First-principles data

We ran HSE on Rb2Pt4SeS5 (Cm) and found that its computed direct gap Eg,dir is 2.170 eV. We ran PBE0 on Ag2ZnSnSTe3 (Cm) (+2% biaxial strain in the (001) plane) and found that its computed direct gap Eg,dir is 1.038 eV. We ran HSE on ScZn2SbO6 (R3) and found that its computed direct gap Eg,dir is 4.402 eV. When C8H20Cl4Se2Sn (P2_1/c) (P = 0.5 GPa) is calculated with SG4, the computed direct gap Eg,dir is 2.700 eV. We ran DD-RSH-CAM on ZrTiPt2Si2 (P-4m2) and found that its computed direct gap Eg,dir is 1.495 eV. When ZrSnPtS6 (P3m1) is calculated with HSE, the computed direct gap Eg,dir is 2.068 eV. When Sn2H2Cl4 (P2_1/c) (P = 1 GPa) is calculated with DFT-LDA, the computed direct gap Eg,dir is 3.235 eV. We ran HSEsol on Rb2O8IBr (I-4m2) (P = 10 GPa) and found that its computed direct gap Eg,dir is 4.643 eV. When Ruddlesden-Popper strontium orthotitanate ([110], [001] shear strain component = +4.5%) is calculated with LDA+U, the computed direct gap Eg,dir is 2.490 eV. We ran HSE on YOH (F-43m) (on the lattice of LaOH) and found that its computed direct gap Eg,dir is 5.115 eV and its orientationally averaged effective hole mass (harmonic average) is 1.544 m_e. When Pb2SrCaTe4 (P2/m) is calculated with HSE, the computed direct gap Eg,dir is 2.069 eV and the orientationally averaged effective hole mass (harmonic average) is 0.324 m_e. We ran HSE12s on Pb3CdSe4 (I4/mmm) and found that its computed direct gap Eg,dir is 0.673 eV and its median ħω of optical transitions is 3.007 eV. We ran HSEsol on Ba2SrZr2PbO9 (P-3m1) and found that its computed direct gap Eg,dir is 4.904 eV. When Ba2Cu2BiSb (P-4m2) is calculated with HSE, the computed direct gap Eg,dir is 0.366 eV and the orientationally averaged effective hole mass (harmonic average) is 0.077 m_e. We ran GGA-PBEsol on MgCdS2 (P3m1) and found that its computed direct gap Eg,dir is 1.900 eV. When Mo2SSe2Te (P3m1) ((0001) in-plane biaxial strain of +1%) is calculated with HSE03, the computed direct gap Eg,dir is 0.756 eV. We ran r²SCAN on Ta2SnO6 (C2/m) and found that its computed direct gap Eg,dir is 2.891 eV. When Zn2Al2SiGeO8F2 (C2) is calculated with DD-PBE0, the computed direct gap Eg,dir is 6.695 eV. We ran DFT-LDA on In2SnF4 (I4/mmm) and found that its computed direct gap Eg,dir is 1.647 eV. We ran HSE06+D3(BJ) on C10H5FN2 (P-1) and found that its computed direct gap Eg,dir is 3.295 eV. When BaGeTeO6 (P-6c2) is calculated with HSE, the computed direct gap Eg,dir is 5.255 eV. When Li3LaAs2 (P-3m1) is calculated with M06-SX, the computed direct gap Eg,dir is 1.510 eV and the median ħω of optical transitions is 4.014 eV. When rhombohedral aluminum carbide ([1-100], [11-20] shear strain component = +3.6%) is calculated with rMGGAC, the computed direct gap Eg,dir is 2.490 eV. When La3Au3Bi2AsH3 (R3) is calculated with GGA-PBEsol, the computed direct gap Eg,dir is 0.594 eV. When La4Sc3InO12 (P-1) (in the La4InGa3O12 lattice) is calculated with HSE, the computed direct gap Eg,dir is 6.263 eV. We ran SCAN on BaPbTi2O6 (Amm2) (+0.8% uniaxial strain along [010]) and found that its computed direct gap Eg,dir is 2.773 eV. When Cs2RbTl3I6 (C2/m) is calculated with HSE, the computed direct gap Eg,dir is 3.889 eV. We ran HSE on Ba2LaTaO6 (R-3) ((11-20) in-plane biaxial strain of -1%) (remark: doubtful: the cells may differ in a second way, such as a distortion that only some of them made, so their differences needn't come from the stated change) and found that its computed direct gap Eg,dir is 5.231 eV, its orientationally averaged effective hole mass (harmonic average) is 1.524 m_e, its E_strain is 1.723 meV per atom and its ⟨σ∥⟩ (tension positive) is -1.871 GPa. We ran GGA-PBEsol on TiSi4C5 (R3m) and found that its computed direct gap Eg,dir is 1.236 eV. We ran r2SCAN0 on C5RuSe5 (C2/c) and found that its computed direct gap Eg,dir is 2.728 eV. When LiAs3O8 (C2/m) (-1.5% biaxial strain in the (001) plane) is calculated with GGA-PBEsol, the computed direct gap Eg,dir is 1.689 eV. When K2Fe2AlGaH12 (C2) ((001) in-plane biaxial strain of -1.5%) is calculated with r2SCANh, the computed direct gap Eg,dir is 2.912 eV.